With r2SCAN+rVV10, we obtain for a surface Mo atom (bonded to 2 O, H and 10 Mo; 1.1 Å below the adsorbate-free surface's top heavy atom; one of 2 alike) beside reacted AsH3 (split into AsH (on Mo) and 2 × H (on Mo)) on Mo(110)-(2×1)-O (θ = 1/2, 3-fold hollow sites) (coverage 0.89 × 10¹⁴ cm⁻²) (remark: other products may be lower) a min. Mo-O bond distance of 2.04 Å, a longest Mo–O bond of 2.06 Å, a Mo–H bond length of 2.05 Å, a Mo-Mo bond length (min) of 2.67 Å and a Mo-Mo bond length (max) of 3.17 Å.

With r2SCAN+rVV10//rev-vdW-DF2, we obtain for the reaction Ir(MeCp)(chd)* → Ir(cyclo[C(CH2)CHCHCHCH])(chd)* + H* on Ir(211) (chd: 1,3-cyclohexadiene) (remark: this method puts whole depositions too far uphill; a pose with a barely broken bond is lower) an energy of reaction with all species adsorbed separately of -1.37 eV.

With PBE0-D3(BJ)/SMD//B3LYP-D4 with no outer waters, we obtain for the aqueous conversion of [Cu(C3H2O4)2(H2O)]³⁻ (T-shaped, singlet, ligand bound by 2 carboxyl O) to [Cu(C3H2O4)2]³⁻ (tetrahedral, singlet, ligand bound by 4 carboxyl O) (balanced by liquid water; ligand, in any protonation state: malonate) (remark: not checked against measurements) a standard free energy change ΔG° at 25 °C of -1.9 kJ/mol.

Calculations on the gas-phase reaction Si(NiPr2)(OMe)3 → Si(NHiPr)(OMe)3 + propene with transition-state theory on ωB97M-V//PBE0-D3(BJ) (remark: not checked against measurements) yield a log10 k∞ (s⁻¹) at 200 °C of -19.4, a log10 k∞ (s⁻¹) at 300 °C of -13.7 and a log10 k∞ (s⁻¹) at 400 °C of -9.6.

Calculations on gaseous Rh(NH2) (name: amidorhodium) with ωB97X-D3(BJ) yield a d(Rh–N) of 1.896 Å.

Calculations on antimony-doped Hf₀.₅Zr₀.₅O₂, antipolar orthorhombic phase (Pbca), 12.5% of cation sites doped, 3.12% of oxygen sites vacant as compensation (fully relaxed, single Hf₁₄Zr₁₄Sb₄O₆₂ SQS) with r2SCAN+rVV10 (remark: not checked against measurements) yield an energy difference from the polar Pca2_1 phase, E − E(Pca2_1) of 15.6 meV per formula unit.

With DD-r2SCAN, we obtain for P_In in indium phosphide (most stable geometry for each charge state) a P_min (q = +1, E_F at VBM), lowest principal value of the elastic dipole tensor P_ij (P > 0 for expansion) of -7.1 eV, an intermediate principal component of the defect elastic dipole in charge state +1, Fermi energy at the valence-band maximum, positive for a defect that expands the host of -7.1 eV and a maximum eigenvalue of the elastic dipole tensor P_ij for q = +1 and E_F = E_VBM (positive = expansive) of 1.3 eV.

Calculations on a Si atom (bonded to 4 O, and to 2 O of the surface) of intact adsorbed Si(OEt)4 on surface-hydroxylated m-HfO₂(1̄11) (2.3 OH_t and 2.3 OH_br per nm²) (coverage 0.76 × 10¹⁴ cm⁻²) with HSE06 ΔSCF on r2SCAN+rVV10 geometries (remark: its lab check passed, but had no case like this) yield a Si 2p3/2 core ionization energy (relative to the vacuum level of the surface with no adsorbate, calibrated using one experimental peak) of 107.48 eV.

With HSE06 on r2SCAN geometries, we obtain for a Ga atom (bonded to 4 O at 1.85 to 1.89 Å) in InGaZnO₄ quenched into the amorphous state at 270 K ps⁻¹ (pristine structure from quench run 6) (remark: such values missed their lab check; a learned potential made the glass) a ⁷¹Ga QCC (C_Q) of 22.0 MHz.

With rev-vdW-DF2, we obtain for the reaction W(N(CH3)2)2* → W(N(CH3)2)* + N(CH3)2* on Si-terminated tetragonal WSi2(112) a TS W···N distance (bond cleavage) of 2.92 Å, a magnitude of the imaginary vibrational wavenumber at the saddle point, slab kept rigid of 22 cm^-1, a net adsorbate charge at the transition state from Bader analysis of -0.46 e and a ZPE(TS) − ZPE(reactant state) of -0.05 eV.

Calculations on Ce on Mo's site in 2H-MoS2 [P63/mmc] with G0W0 from r2SCAN + r2SCAN+rVV10 relaxation energies (remark: not converged with the cell's size; less sure for a partly filled d or f shell; a lower state may be missing; not checked against measurements) yield an acceptor ionization energy (0/-) of 0.31 eV.

Calculations on gaseous Al(OCH3)3 with ωB97M-V//r2SCAN+rVV10 (remark: only r2SCAN+rVV10 has a lab check's verdict) yield a dimerisation energy per dimer formed, with bound dimers negative of -2.81 eV.

Calculations on Mo on Ga's site in wurtzite GaN [P63mc] (in its lowest form at each charge) with r2SCAN (remark: not checked against measurements) yield a V_rel (q = +2, E_F = VBM) of 6.1 Å3, a relaxation volume at charge +2, Fermi level at the bottom of the conduction band of 17.5 Å3, a dE_f/dε_∥ ((001) biaxial strain, tension positive, charge state +2, E_F = E_VBM) of -199 meV/%, a minimum ∂E_form/∂ε over orientations, uniaxial tension along [100] with lateral relaxation, charge state +2, Fermi level at E_v of -71 meV/% and a max ∂E_form/∂ε for [100] uniaxial stress, tension positive, maximum taken over orientations, charge state q = +2, ε_F = VBM of -58 meV/%.

With DD-PBE0, we obtain for substitutional N at the O site in a-InGaZnO with In:Ga:Zn = 4:2:3 (on O site, pre-defect bond distances 2.08 Å to Zn and 2.11/2.18/2.21 Å to In) (remark: a learned potential made the glass; not checked against measurements, and a related check on crystals missed; one site in one model) an O-vacancy filling reaction energy vs. ½N₂ (q_empty = 0, q_filled = -1, E_F at CBM, favorable below zero) of 0.27 eV and an O-vacancy filling reaction energy vs. ½N₂ (q_empty = +2, q_filled = -1, E_F at CBM, favorable below zero) of -0.27 eV.

Calculations on an isolated neutral C–Ne atom pair (lowest state identified, negative values mean the neon end is negative) with scalar-relativistic r2SCAN yield a μ(R = 0.7 Å) of 5.37 D, a μ(R = 0.8 Å) of 5.21 D, a μ(R = 0.9 Å) of 4.89 D, a μ(R = 1 Å) of 4.55 D, a μ(R = 1.1 Å) of 4.19 D and a μ(R = 1.2 Å) of 3.77 D.

Calculations on the reaction O-H* + HfCp(OMe)3 → O-Hf(OMe)3* + CpH (HfCp(OMe)3 = (cyclopentadienyl)trimethoxohafnium) on amorphous Al₂O₃ surface with an OH density of 7.2 nm⁻² (slab cell with a surface area of 1.11 nm²) with r2SCAN+rVV10 (remark: crowded by its periodic images; one patch of a glass that a learned potential made; other bonds change too; the slab has a lower form) yield a Bader charge of the reacting H atom at the transition state of 0.41 e and a Bader charge of the reacting Hf atom at the transition state of 2.68 e.

Calculations on single Sr atom on free-standing graphene with a six-atom vacancy (one ring removed) whose 6 edge atoms are substituted by O (adsorption site, 66-atom periodic sheet) with r2SCAN+rVV10 yield a work function on the adatom side of the sheet of 3.11 eV.

Calculations on FeB-type hafnium monosilicide [Pnma] (monocrystalline, zero surface specularity, mean over crystallographic orientations) with r2SCAN + a Boltzmann size-effect model (remark: not checked against measurements; its bulk resistivity comes from a calculation that missed its lab check) yield a ρ(295 K) of a square wire, w = h = 5 nm of 79.2 μΩ·cm, a ρ(295 K) of a square wire, w = h = 10 nm of 48.6 μΩ·cm, a ρ(295 K) of a square wire, w = h = 20 nm of 32.9 μΩ·cm and a ρ(295 K) of a square wire, w = h = 50 nm of 23.5 μΩ·cm.

With r2SCAN+rVV10 on rescaled rev-vdW-DF2 geometries, we obtain for Pt in place of one Si atom 0.3 Å below the Ni/Si-terminated NiSi(111) surface (axes b < a < c) (remark: the same calculation in rev-vdW-DF2 missed its lab check on pure metals) a Pt-for-Si substitution energy vs. solid platinum and silicon of 0.60 eV and a segregation energy ΔE_seg referenced to a like site 4.9 Å beneath the surface (negative values favour this site) of -0.89 eV.

With r2SCAN+rVV10 on rescaled r2SCAN geometries, we obtain for Sᵢ in rhodium metal [Fm3̄m] (p(H₂S) = p(H₂) = 1 bar, assuming no compound formation) (remark: not checked against measurements) a base-10 logarithm of the solid solubility of sulfur at 100 °C in atoms per matrix atom of -30.5, a base-10 logarithm of the solid solubility of sulfur at 400 °C in atoms per matrix atom of -18.3 and a base-10 logarithm of the solid solubility of sulfur at 800 °C in atoms per matrix atom of -12.5.

With RPBE on rev-vdW-DF2 geometries, we obtain for one V atom on free-standing monolayer 1H-NbS2 with two S vacancies, one in each face and as close as they can be (remark: the same calculation in r2SCAN+rVV10 missed its lab check; a lower state that displaces an atom of the sheet isn't counted; a site away from the opening is lower) an E_b at the lowest-energy site, relative to the free atom (positive = bound) of 4.58 eV and an energy of the lowest-energy site referenced to the adatom on the pristine sheet of 0.49 eV.

Calculations on the reaction Cu* + I* + HNMe2(g) → Cu(NMe2)* + HI(g) at a top Cu atom (originally bonded to 3 I) on CuI(110) (1.52 nm² cell) with r2SCAN+rVV10 (remark: not checked against measurements; includes a rearrangement of the surface) yield an energy of reaction for ligand uptake of 1.44 eV.

Calculations on anatase-phase TiO₂ ((100) film at -0.5% biaxial strain, space group Imma, the ideal anatase cell's axes) with LDA (remark: the same calculation in PBEsol on the r2SCAN+rVV10 structure missed its lab check) yield an optical dielectric constant along the a axis of 6.85, a clamped-ion permittivity along the b axis of 6.96 and an optical dielectric constant along the c axis of 6.27.

With ωB97X-D3(BJ), we obtain for gaseous PdCp(NH2) (name: amido(cyclopentadienyl)palladium) a length of the shortest bond between central Pd and ligand C of 2.125 Å, a longest Pd–C distance from the central atom to a ligand of 2.624 Å, a d(Pd–N) of 1.909 Å and a Cg–Pd–N angle (Cg = Cp ring centroid) of 148 °.

Calculations on wurtzite Al₀.₆₇Sc₀.₃₃N alloyed with Ca at 2.08% of the metal sites and O at 2.08% of the non-metal sites (stress-free, single Al₃₁Sc₁₆CaN₄₇O special quasirandom structure, collective polarization reversal through the hexagonal-BN-like intermediate) with r2SCAN+rVV10 (remark: this method missed its lab check; real films switch at far lower fields) yield an intrinsic switching field from the maximum slope of the energy path, forward of 12.2 MV/cm and an intrinsic coercive field from the maximum slope of the switching path, backward of 12.4 MV/cm.

With scalar-relativistic MP2, we obtain for an isolated neutral F–Br atom pair (zero of energy at infinitely separated atoms, lowest electronic state obtained) (remark: not checked against measurements) an interaction potential at an internuclear distance of 0.15 Å of 10464.0 eV, an interaction potential at an internuclear distance of 0.2 Å of 6060.2 eV, an interaction potential at an internuclear distance of 0.25 Å of 3889.0 eV, an interaction potential at an internuclear distance of 0.3 Å of 2562.0 eV, an interaction potential at an internuclear distance of 0.35 Å of 1739.9 eV and an interaction potential at an internuclear distance of 0.4 Å of 1218.4 eV.

With ωB97M-V//PBE0-D3(BJ), we obtain for the gas-phase reaction Ni(vtms)(CO)3 → Ni(CO)3 + SiMe3(vinyl) (vtms: vinyltrimethylsilane) (remark: this method missed its lab check; unsure, as CCSD(T) disagrees) a BDE at 298 K of 72.1 kJ/mol, a free energy change ΔG for the reaction at 298 K, 1 bar of 19 kJ/mol, a free energy change ΔG for the reaction at 500 K, 1 bar of -20 kJ/mol and a free energy change ΔG for the reaction at 700 K, 1 bar of -58 kJ/mol.

With r2SCAN-D4//ωB97X-D3(BJ), we obtain for the gas-phase dissociative ionization e⁻ + OMCTS → C7H21O4Si4⁺ (SMILES C[Si]1O[Si](C)(C)O[Si](C)(C)O[Si](C)(C)O1) + CH3 + 2 e⁻ (parent molecule: octamethylcyclotetrasiloxane) (remark: not checked against measurements) a thermochemical threshold at 0 K of 9.41 eV.

Calculations on the gas-phase dissociative electron attachment e⁻ + AsCl → As + Cl⁻ with r2SCAN-D4//ωB97X-D3(BJ) (remark: not checked against measurements) yield a thermochemical threshold at 0 K of -0.28 eV.

Calculations on the reaction O-AlMe(OiPr)* + O3 → O-Al(OiPr)(OOOMe)* (oxidant's insertion; following O-H* + AlMe2(OiPr) → O-AlMe(OiPr)* + CH4; the grafted Al is bonded to one O and one OH of the surface) on silanol-terminated SiO₂(101) in the α-cristobalite structure, α_OH = 4.9 OH/nm² (single silanols only) (lateral cell area of 1.63 nm²) with transition-state theory on HSE06-D3(BJ)//r2SCAN+rVV10 (remark: not checked against measurements; a barrierless path may exist; a lower path may exist; one determinant describes ozone poorly) yield a log10 of the number of barrier crossings per second per free site from the gas at 1 Torr, 100 °C of 1.0, a log10 of the number of barrier crossings per second per free site from the gas at 1 Torr, 200 °C of 1.2, a log10 of the number of barrier crossings per second per free site from the gas at 1 Torr, 300 °C of 1.4, a log10 of the number of barrier crossings per second per free site from the gas at 1 Torr, 400 °C of 1.5 and a log10 k_ads→TS (k in s⁻¹) at 100 °C of 10.0.

Calculations on the ligand transfer Cl* + Si(CH3)3(NMe2) → NMe2* + SiCl(CH3)3, which hands NMe2 to a top Ni atom (originally bonded to 5 Cl) on NiCl₂ (101̄4) surface (A = 1.44 nm² per surface cell) with HSE06-D3(BJ)//r2SCAN+rVV10 (remark: not checked against measurements; includes a rearrangement after desorption; its electronic state is in doubt) yield a desorption energy of the volatile product of -0.57 eV.

With HSE06 on r2SCAN geometries, we obtain for an H atom (of a hydroxyl; nearest O at 1.003 and 1.73 Å; its O has Zn at 2.03 Å (which has 4 O), Zn at 2.05 Å (4 O), Zn at 2.10 Å (4 O)) at interstitial H (charge -1; as a hydroxyl; nearest metals Zn at 2.5 Å, Zn at 2.5 Å, Zn at 2.5 Å, Zn at 2.6 Å and Zn at 3.1 Å) in amorphous 1:1:4 indium-gallium-zinc oxide (remark: such values missed their lab check, which had only other elements; a learned potential made the glass; metals trap two of the electrons, and in HSE06 such forms are almost never as stable as charge +1) a nuclear quadrupole coupling constant C_Q of ²H of 0.187 MHz and an electric-field-gradient (EFG) asymmetry η of 0.03.